amorphous In-Ga-Zn oxide (In:Ga:Zn = 2:1:2), O atom (neighbours Zn at 1.96 Å (which has 3 O), In at 2.16 Å (6 O), In at 2.16 Å (5 O), In at 2.31 Å (6 O); 3.15 Å from the defect) at an O vacancy (charge +1; the missing O was bonded to 1 In and 3 Zn; nearest metals Zn at 1.5 Å, Zn at 2.1 Å, In at 2.5 Å, Zn at 3.5 Å and Ga at 3.6 Å)
functional: LAK on r2SCAN geometries
remark: a learned potential made the glass; it may ionize in a larger cell; this form is never the stable one in HSE06
net s spin on the atom (in its PAW sphere): 0.003 electrons
net p spin on the atom (in its PAW sphere): 0.029 electrons

amorphous In-Ga-Zn oxide (In:Ga:Zn = 1:1:2), O atom (bonded to 1 Ga and 3 Zn; 2.79 Å from the defect) at an O vacancy holding two H (charge +2; as one H on metal and a hydroxyl; the missing O was bonded to 1 In, 1 Ga and 2 Zn; nearest metals In at 2.0 Å, Zn at 2.2 Å, Zn at 2.4 Å, Ga at 2.6 Å and Zn at 3.5 Å)
functional: r²SCAN
remark: not checked against measurements; a learned potential made the glass; includes a lasting rearrangement of the glass; without the cell's charged background, about 0.2 eV higher per unit of positive charge; with the core hole its sign may differ
initial-state O 1s binding-energy shift (relative to its element's mean in the defect-free film): 0.36 eV
initial-state O 1s binding-energy shift (relative to the same atom without the defect): -0.06 eV

bare Cu(111), surface Cu atom (bonded to 9 Cu, and to Ru of the adsorbate; level with the adsorbate-free surface's top heavy atom) beside the adsorbed product of the step RuO4 → RuO3* + O*, coverage 1.14 per nm²
functional: r2SCAN on r2SCAN+rVV10 geometries
remark: the product may have lower forms
Bader charge of Cu (ground state): -0.02 e
Bader charge of Cu (with the core hole, counting its charge): 0.48 e

clean W(110), tetrakis(ethylmethylamido)hafnium adsorbed on a full inhibitor layer of butylphosphonic acid (bound by BuPO3H2 → PC4H10O3* + ½ H2; 5.4 per nm²), less one molecule per cell,, A = 1.48 nm² per cell
functional: r2SCAN+rVV10
remark: the reference layer relaxed to a lower form
shortest distance from the molecule's N to an inhibitor's H: 2.45 Å
height of the precursor's Hf above the undisturbed layer's top heavy atom: 3.3 Å
net Bader charge of the adsorbed molecule: 0.02 e